[r²SCAN] CsBiF6 [Fm-3m]: net magnetic moment μ = 0.00 μB per atom
[r²SCAN] Rb3EuO3 [C2/m, no. 12]: computed smallest direct band-gap energy Eg,dir = 0.38 eV
[r2SCAN+rVV10] NaZnSb [P4/nmm, no. 129]: crystallographic density Dx = 4.89 g/cm³, E_compound − E_competing phases = 11 meV/atom, E_coh = 2.26 eV atom⁻¹
[r2SCAN+rVV10] Mg(HF)2(BF4)2 [P2_1/c, no. 14]: average volume per atom = 10.7 Å3/atom
[r²SCAN] NpRh2Sn [Fm-3m], no spin: crystallographic density Dx = 12.93 g/cm³, E_coh = 4.87 eV atom⁻¹, density of states at the Fermi level = 1.63 per eV per atom
[PBE] Lu3Ir7B2 [R-3m, no. 166]: crystallographic density Dx = 16.78 g/cm³, E_compound − E_competing phases = 24 meV/atom, E_coh = 7.07 eV atom⁻¹, density of states at the Fermi level = 0.89 per eV per atom
[HSE06] GeAs2Te [R-3m, no. 166]: computed E_gap = 0.00 eV
[r2SCAN+rVV10] Lu2O2(SO4) [I-42m, no. 121]: E_f = -2.90 eV atom⁻¹